Simulation summary

Eu2RhH5 [I4mm]; r²SCAN; calculated bandgap energy: 0.00 eV
hexagonal Y2O2(CN2) [P6_3/mmc]; PBE; magnetization M: 0.00 μB/atom